Simulation summary

Calculations on C interstitial near the nitrided SiO2/4H-SiC interface on the polar faces (5.9 Å into the 4H-SiC from interface 1, the Si face, (0001), of 4H-SiC against nitrided SiO2, bonded to 1 C + 2 Si at charge +2, bonded to 1 C + 3 Si at charge -2) with hybrid DFT (HSE06) (remark: one site in one model) yield a net spin moment (charge state +2) of 0.00 μB, a length of the C atom's shortest bond, to C (charge state +2) of 1.258 Å and an intrinsic atomic orbital (IAO) charge of the C atom (charge state +2) of -0.27 e.
With hybrid DFT (HSE06), we obtain for a Ga vacancy with added 2 H near the interface of Al2O3 on GaN(0001) (3.4 Å into the GaN from interface 1, the Ga face, (0001), of GaN against Al2O3) (remark: one site in one model) a net spin moment (charge state +5) of 0.00 μB.